First-principles data

We ran GGA-PBE on the Fe_Co defect (6-fold site) in Co5 Y1 (P6/mmm, #191) (10% Fe doping) and found that its density of states within about 0.4 eV of the Fermi energy is 1.306 states/eV per atom, its electron spin polarization in an energy window around EF is -67.62 %, its total spin magnetic moment of the cell is 15.39 μ_B and its largest atomic spin magnetic moment is 2.548 μ_B.
We ran HSE06@PBE on the (010) surface of Sr3P4 (Fdd2) (4.3 Å film) and found that its calculated direct band gap is 2.031 eV.
We ran GGA-PBE on an atomically thin sheet of Hf1 S1 Se1 and found that its heat of formation is -1.46 eV/atom.
We ran GGA-PBEsol on C substituting for N (site 2 of 2) in YSc2N3 (Immm) (6.67% C) (remark: doubtful: the moment doesn't fit the electron count, so bands are partly filled on this k-mesh) and found that its total spin magnetic moment of the cell is 0.622 μ_B and its largest atomic spin magnetic moment is 0.252 μ_B.
We ran GGA-PBE on an ordered W0.5Mo0.5N(11-20) slab (P-6m2, #187) (4.3 Å thick film) and found that its electron work function is 4.24 eV.
When ScIn2AlO6 (R3) is calculated with LAK, the calculated band-gap energy is 3.50 eV.
When the Pb_Y defect in La1 O3 Y1 (P3m1, #156) (substitution level 1/6) is calculated with HSE06@PBE, the calculated widest band gap in the vicinity of the Fermi level is 3.589 eV, the calculated E_LUMO − E_HOMO is 0.825 eV, the total spin magnetic moment of the cell is 1 μ_B and the largest atomic spin magnetic moment is 0.183 μ_B.
We ran r²SCAN on Al1 Ga1 N1 P1 (P3m1, #156) and found that its heat of formation is -0.57 eV/atom.
We ran DFT-LDA on the (001) surface of rock-salt RbCl (Fm-3m) (19.6 Å film) and found that its valence band maximum below the vacuum level is 6.22 eV.
When corundum-type In2O3 is calculated with HSE06@PBE, the calculated band-gap energy is 2.64 eV. As measured, it has a band gap of 3.0 eV (corundum type, approximate).
When the (010) surface of InGa3AlAs5 (Cm) (4.1 Å film) is calculated with GGA-PBE, the mean NN distance is 2.457 Å, the separation of the film's two opposite outermost atomic planes is 2.840 Å and the shortest interatomic contact is 2.427 Å.
We ran GGA-PBE on Ga3AlN4 (Pm) and found that its mean high-frequency relative permittivity is 5.563 and its orientationally averaged refractive index in the long-wavelength limit is 2.358.